DFT results

We ran r²SCAN on Sr3Ge2As4 (space group P-1) and found that its mass per unit volume is 4.75 g/cm3 and its atomisation energy per atom is 3.64 eV/atom.

When SnRu3Zr4La (space group P4/nmm) is calculated with r²SCAN, the mass per unit volume is 7.95 g/cm3, the formation energy ΔE_cp relative to the most competing phases is 25 meV per atom, the atomisation energy per atom is 6.11 eV/atom and the electronic density of states at the Fermi level N(E_F) is 0.38 per eV per atom.

We ran r2SCAN+rVV10 on silica (space group P2/c) and found that its mass per unit volume is 2.30 g/cm3, its formation energy ΔE_cp relative to the most competing phases is 26 meV per atom and its atomisation energy per atom is 6.53 eV/atom. As measured, SiO2 (hexagonal quartz-like) has a density of 2.65 g/cm³. As measured, SiO2 (α-quartz, P3121) has a cohesive energy of 6.3861 eV per atom (0 K).

We ran r2SCAN+rVV10 on Bi8Mo7Se14S12 (space group P1) and found that its mass per unit volume is 6.27 g/cm3, its formation energy ΔE_cp relative to the most competing phases is 15 meV per atom and its atomisation energy per atom is 4.01 eV/atom.

We ran r²SCAN on GaTi2Hf (space group P-3m1) and found that its mass per unit volume is 8.13 g/cm3, its formation energy ΔE_cp relative to the most competing phases is 74 meV per atom, its atomisation energy per atom is 4.94 eV/atom and its electronic density of states at the Fermi level N(E_F) is 0.81 per eV per atom.

We ran r²SCAN on Al2Mo3C (space group P4132) and found that its mass per unit volume is 7.30 g/cm3, its formation energy ΔE_cp relative to the most competing phases is 61 meV per atom, its atomisation energy per atom is 5.48 eV/atom and its electronic density of states at the Fermi level N(E_F) is 0.61 per eV per atom.

We ran r2SCAN+rVV10 on Sn2OHCl2F3 (space group C2/m) and found that its mass per unit volume is 4.00 g/cm3, its formation energy ΔE_cp relative to the most competing phases is 11 meV per atom and its atomisation energy per atom is 3.83 eV/atom.

When Y2Os3BeSi4 (space group P-4m2) is calculated with r²SCAN, the mass per unit volume is 8.88 g/cm3, the formation energy ΔE_cp relative to the most competing phases is 76 meV per atom, the atomisation energy per atom is 6.17 eV/atom and the electronic density of states at the Fermi level N(E_F) is 0.55 per eV per atom.

When CrIr (space group P-6m2) is calculated with revTPSS, the mass per unit volume is 15.84 g/cm3 and the electronic density of states at the Fermi level N(E_F) is 0.84 per eV per atom.

When VAuO3 (space group Pbcm) is calculated with r²SCAN, the mass per unit volume is 6.01 g/cm3, the formation energy ΔE_cp relative to the most competing phases is 75 meV per atom and the atomisation energy per atom is 5.01 eV/atom.

We ran r²SCAN on AlGa4BeIr6 (space group P21) and found that its mass per unit volume is 14.68 g/cm3, its formation energy ΔE_cp relative to the most competing phases is 107 meV per atom, its atomisation energy per atom is 5.60 eV/atom and its electronic density of states at the Fermi level N(E_F) is 0.56 per eV per atom.

We ran r2SCAN+rVV10 on Nb2Sr3O7 (space group I4/mmm) and found that its mass per unit volume is 5.59 g/cm3, its formation energy ΔE_cp relative to the most competing phases is 8 meV per atom, its atomisation energy per atom is 6.41 eV/atom and its electronic density of states at the Fermi level N(E_F) is 0.21 per eV per atom.

We ran r²SCAN on IrKS2 (space group P-3m1) and found that its mass per unit volume is 6.03 g/cm3, its formation energy ΔE_cp relative to the most competing phases is 9 meV per atom and its atomisation energy per atom is 4.34 eV/atom.

We ran r²SCAN on Dy3SbO6 (space group I213) and found that its mass per unit volume is 7.75 g/cm3 and its formation energy ΔE_cp relative to the most competing phases is 129 meV per atom.

We ran r²SCAN on NaSc2Ti4Nb4N11 (space group P-3m1) and found that its mass per unit volume is 5.95 g/cm3, its atomisation energy per atom is 6.49 eV/atom and its electronic density of states at the Fermi level N(E_F) is 0.108 per eV per atom.

We ran r²SCAN on Al8Zr9C6 (space group P-3) and found that its mass per unit volume is 5.07 g/cm3, its atomisation energy per atom is 6.09 eV/atom and its electronic density of states at the Fermi level N(E_F) is 0.294 per eV per atom.

When 1T-vanadium diselenide (space group P-3m1) is calculated with r2SCAN+rVV10, the mass per unit volume is 5.61 g/cm3, the formation energy ΔE_cp relative to the most competing phases is 12 meV per atom, the atomisation energy per atom is 4.28 eV/atom and the electronic density of states at the Fermi level N(E_F) is 0.46 per eV per atom.

When Mo8Pb7KO32 (space group P-4) is calculated with HSE06, the mass per unit volume is 6.37 g/cm3 and the formation energy ΔE_cp relative to the most competing phases is 29 meV per atom.

We ran r²SCAN on dibismuth trimolybdenum dodecaoxide (space group Pbcn) (no spin) and found that its mass per unit volume is 4.02 g/cm3 and its atomisation energy per atom is 5.15 eV/atom. As measured, Bi2Mo3O12 (α, monoclinic, P21/c) has a density of 6.14 g/cm³ (pycnometry).

We ran r2SCAN+rVV10 on Nb3In4O6 (space group P-6m2) and found that its mass per unit volume is 7.44 g/cm3, its formation energy ΔE_cp relative to the most competing phases is 45 meV per atom, its atomisation energy per atom is 5.61 eV/atom and its electronic density of states at the Fermi level N(E_F) is 0.23 per eV per atom.

We ran r²SCAN on GaO2H2Cl (space group Cc) and found that its mass per unit volume is 3.24 g/cm3, its formation energy ΔE_cp relative to the most competing phases is 25 meV per atom and its atomisation energy per atom is 3.81 eV/atom.

When MnAs2O4 (space group P21/c) is calculated with r2SCAN+U, the mass per unit volume is 4.10 g/cm3.

We ran r²SCAN on ZrKO2 (space group R-3m) and found that its mass per unit volume is 4.77 g/cm3, its formation energy ΔE_cp relative to the most competing phases is 189 meV per atom, its atomisation energy per atom is 5.67 eV/atom and its electronic density of states at the Fermi level N(E_F) is 0.34 per eV per atom.

When Hf2ScCdN2 (space group P63/mmc) is calculated with r²SCAN, the mass per unit volume is 10.02 g/cm3, the formation energy ΔE_cp relative to the most competing phases is 55 meV per atom, the atomisation energy per atom is 5.96 eV/atom and the electronic density of states at the Fermi level N(E_F) is 0.36 per eV per atom.

When PbAg4BaGe2S8 (space group C2) is calculated with r²SCAN, the mass per unit volume is 5.24 g/cm3, the formation energy ΔE_cp relative to the most competing phases is 5 meV per atom and the atomisation energy per atom is 3.63 eV/atom.

We ran LDA on AlInO3 (space group Pnma) and found that its mass per unit volume is 6.61 g/cm3 and its formation energy ΔE_cp relative to the most competing phases is 35 meV per atom.

We ran r²SCAN on VZrGe (space group P4/nmm) and found that its mass per unit volume is 7.00 g/cm3, its formation energy ΔE_cp relative to the most competing phases is -87 meV per atom, its atomisation energy per atom is 5.50 eV/atom and its electronic density of states at the Fermi level N(E_F) is 0.43 per eV per atom.

We ran r2SCAN+rVV10 on Ba3AuO4 (space group I4/mmm) and found that its mass per unit volume is 7.22 g/cm3, its formation energy ΔE_cp relative to the most competing phases is 51 meV per atom and its atomisation energy per atom is 4.99 eV/atom.

We ran r²SCAN on Mg2Ca2As2Se (space group R-3m) and found that its mass per unit volume is 3.51 g/cm3, its formation energy ΔE_cp relative to the most competing phases is 5 meV per atom and its atomisation energy per atom is 3.74 eV/atom.

We ran r²SCAN on ordered Ba0.4375Sr0.5625O2 (space group P1) and found that its mass per unit volume is 5.03 g/cm3 and its atomisation energy per atom is 4.60 eV/atom.

We ran r²SCAN on Sr3ONF (space group Imm2) and found that its mass per unit volume is 4.74 g/cm3, its formation energy ΔE_cp relative to the most competing phases is 16 meV per atom and its atomisation energy per atom is 4.67 eV/atom.

We ran r²SCAN on CaYPt4Si4 (space group P4mm) and found that its mass per unit volume is 9.83 g/cm3, its formation energy ΔE_cp relative to the most competing phases is 0 meV per atom, its atomisation energy per atom is 5.85 eV/atom and its electronic density of states at the Fermi level N(E_F) is 0.42 per eV per atom.